DFT results

formula  symmetry  theory  remark  lowest zone-centre optic mode frequency (negative when imaginary) [cm-1]
ordered CaS0.8Se0.2  C2/m, monoclinic  LDA  -  107.7
InZrTe  P4/nmm, tetragonal  MACE-MPA-0 (machine-learned potential)  doubtful: it relaxed to a cell whose proportions differ from the given one's by over 8%  56.06